Computed values

1. CaPb4S5(100) surface (space group Immm), film thickness 8.3 Å: SG4 theoretical smallest valence-to-conduction band gap at the same k-point 1.670 eV
2. β-Ti3Au, Ru_Ti center, 1-in-24 replacement: MACE-MPA-0 (machine-learned potential) ΔE_sub -0.42 eV